Simulation summary

HSE06 predicts that the vacancy–niobium complex (V_O–Nb_Zr) in monoclinic ZrO2 (charge +2, spin 1/2, on the O site with 3 Zr at a mean 2.09 Å, about C1 symmetry, nucleus: O with 2 Zr at 2.04 to 2.15 Å and 1 Nb at 2.10 Å, 2.1 Å from the atom with the most spin) has a smallest-magnitude principal value of the ¹⁷O hyperfine tensor of -4.32 MHz, an oxygen-17 hyperfine interaction tensor eigenvalue with the middle absolute value of 5.58 MHz, a largest-magnitude principal value of the ¹⁷O hyperfine tensor of 9.02 MHz and a core-polarisation term of the isotropic ¹⁷O HFCC of 0.16 MHz. r²SCAN gives Lu on Hf's site next to a vacancy of O in monoclinic HfO2 (space group P21/c) (in its lowest form at each charge) (remark: the supercell may bias an open shell's anisotropy; not checked against measurements) a rate of change of formation energy with (001) in-plane biaxial tensile strain at charge 0 of -30 meV/% and a slope of defect formation energy vs. axial tensile strain, uniaxial stress in the [100] direction, q = 0 of -24 meV/%. HSE06 on r2SCAN geometries gives an In atom (bonded to 6 O at 2.10 to 2.48 Å) in non-crystalline In–Ga–Zn oxide with [In]:[Ga]:[Zn] = 5:1:3 (quenched structure 6, no defects) (remark: such values missed their lab check, which had only other elements; a learned potential made the glass) a ¹¹⁵In quadrupolar coupling constant C_Q of -135 MHz. ωB97X-D3(BJ) gives the gas-phase formation of Mo(CH3CH2O)Cl4 and HCl from MoCl5 and CH3CH2OH by protonolysis a molar activation entropy from infinitely separated reactants along the doublet reaction path at 1 bar and 298 K of -182.4 J/(mol K) and a ZPE correction to the doublet barrier height measured from the isolated reactants of -8.7 kJ mol⁻¹. RPBE on r2SCAN+rVV10 geometries predicts that a wurtzite Al0.67Sc0.33N(0001) film sandwiched between two Mo(110) electrodes under short-circuit boundary conditions (8 cation planes thick, ordered alloy with zigzag chains of the rarer cation, bcc Mo strained to fit the film, abrupt single-domain model, with Sc in place of all the outermost cations at its top interface, polarized away from the top interface) (remark: the same calculation in HSE06 missed its lab check; carriers spilled into the film in r2SCAN+rVV10, so barriers and fields reflect a pinned band edge, not the interface) has a φBn at the interface where P points from the electrode into the film of -0.41 eV, an electron Schottky barrier height with polarization pointing toward the interface of 1.45 eV, a p-type Schottky barrier with polarisation pointing away from the interface of 3.54 eV and a hole barrier height for polarization directed toward the interface of 1.68 eV. r2SCAN with a full core hole gives an O atom (of a hydroxyl; neighbours Ga at 1.96 Å (which has 5 O), Ga at 2.05 Å (6 O), Ga at 2.14 Å (5 O); H at 0.992 Å; 0.99 Å from the defect) at interstitial H (charge +1; as a hydroxyl; nearest metals Ga at 2.4 Å, Ga at 2.4 Å, Ga at 2.5 Å, Ga at 2.5 Å and Ga at 2.6 Å) in amorphous Ga2O3 (1 eV broadening applied, energy calibrant: measured ZnO peak) (remark: such values missed their lab check; a learned potential made the glass) an O K-edge XANES onset energy at σ = 0.25 Mb of 534.37 eV, a centroid energy of the O K-edge absorption spectrum between 528 and 548 eV of 539.98 eV, an energy of the 1st of 3 peaks in the oxygen K-edge X-ray absorption spectrum of 537.9 eV, an energy of the 2nd of 3 peaks in the O K-edge XANES of 541.0 eV and an O K-edge photoabsorption peak location (no. 3 of 3) of 544.7 eV. ωB97M-V//ωB97X-D3(BJ) predicts that the gas-phase dissociative electron attachment e⁻ + TeMe(OtBu) → TeMe⁻ + OtBu (remark: not checked against measurements) has a thermodynamic threshold (T = 0 K) of 0.54 eV. HSE06 gives cation-codoped polar orthorhombic HfO2 containing Al (6.25% of cation sites) and W (3.12% of cation sites) (zero pressure, one Hf29Al2WO64 SQS) (remark: not checked against measurements) a direction-averaged optical permittivity of 4.38. DD-PBE0 on HSE06 geometries predicts that B on Si's site next to Te on Si's site in diamond cubic Si (space group Fd-3m) (charge 0, spin 1/2, about Cs symmetry, nucleus: Si with 4 Si at 2.36 Å, 5.8 Å from the atom with the most spin, mean of 2 alike) (remark: the cell is far too small for this state; sensitive to the k-mesh) has a ∫(ρ↑ − ρ↓) dV over the atom's Voronoi cell of 0.006 electrons. HISS gives the carbon–carbon complex (C_Si–C_Si) in β-Si3N4 (total spin moment of 1 μB in the -1 charge state and 0 μB in the -2 charge state, with a metastable structure in the -1 charge state) (remark: one charge is never the lowest (negative U); such values missed their lab check) a vertical PL energy, conduction band electron captured by the defect at q = -1 of 3.68 eV, a vertical photoionisation energy for electron release from charge state -2 of 5.62 eV, a vertical photoluminescence energy for hole capture at charge -2 of 1.01 eV and a vertical valence-band-to-defect transition energy, initial charge -1 of 2.95 eV. GGA-PBEsol predicts that cation-codoped polar orthorhombic ZrO2 containing Ge (6.25% of cation sites) and Sn (6.25% of cation sites) (fully relaxed, one Zr28Ge2Sn2O64 SQS, uniform switching through the tetragonal P4_2/nmc structure) (remark: the same calculation in r2SCAN+rVV10 missed its lab check; real films switch at far lower fields) has an intrinsic coercive field from the maximum slope of the switching path, forward of 9.9 MV/cm and an Ec (intrinsic, max. path slope, backward) of 6.7 MV/cm. r2SCAN+rVV10 predicts that hexafluorobutadiene adsorbed on Si0.5Ge0.5(100), with OH on each dimer's Si and H on its Ge, on alternate sides of the row (molecular adsorption, coverage 0.82 nm⁻²) (remark: one random arrangement of the alloy; at best metastable, as a reacted form is lower in r2SCAN+rVV10) has a shortest hydrogen bond donated by surface O-H groups, H···F distance of 2.09 angstrom and a largest change in carbon-fluorine bond length on adsorption of 0.012 angstrom. harmonic transition-state theory on r2SCAN+rVV10//rev-vdW-DF2 gives the reaction Hf(N(CH3)2)4(NH2)* → Hf(HN(CH3)2)(N(CH3)2)3(NH)* on Hf/N-terminated HfN(100) (remark: the same calculation in rev-vdW-DF2 missed its lab check on barriers) a 200 °C forward rate constant, log10(k/s⁻¹) of 1.0, a 300 °C forward rate constant, log10(k/s⁻¹) of 3.0, a 400 °C forward rate constant, log10(k/s⁻¹) of 4.3 and a log10 of the reverse rate constant in s⁻¹ at 300 °C of 4.3. ωB97M-V/C-PCM//B3LYP-D4 gives the GeH(GeH3)2-GeH3 + H2SO5 reaction in water (Ge–Ge bond oxidation, Ge cluster model) (microsolvated by 3 additional waters, 1 M etchant with its components preassociated, oxidation in a single step) (remark: this method missed its lab check; probably too high, as this functional overestimates saddles with a long O-O bond) a ΔG‡ relative to separated reactants for 2 Ge-O bonds forming, Ge-Ge bond breaking and O-O bond breaking, 25 °C of 162.7 kJ mol⁻¹. r2SCAN+rVV10 on rescaled rev-vdW-DF2 geometries gives substitutional Pt at the Ni site 1.6 Å below the Ni/Si-terminated NiSi(010) surface (axes chosen so that b < a < c) (remark: the same calculation in rev-vdW-DF2 missed its lab check on pure metals) a formation energy of substitutional Pt on the Ni site, referenced to solid Pt and ferromagnetic solid Ni of -0.29 eV and a segregation energy ΔE_seg referenced to a like site 5.0 Å beneath the surface (negative values favour this site) of -0.03 eV. G0W0@ωB97X-D3(BJ)//ωB97X-D3(BJ) predicts that gaseous BH2Et (name: ethylborane) has an ionisation energy of occupied level 1, counted from the highest, degenerate levels grouped of 11.6 eV, an ionisation energy of occupied level 2, counted from the highest, degenerate levels grouped of 12.0 eV, an ionisation energy of occupied level 3, counted from the highest, degenerate levels grouped of 12.8 eV, an ionisation energy of occupied level 4, counted from the highest, degenerate levels grouped of 13.7 eV, an ionisation energy of occupied level 5, counted from the highest, degenerate levels grouped of 14.8 eV and an ionisation energy of occupied level 6, counted from the highest, degenerate levels grouped of 15.5 eV.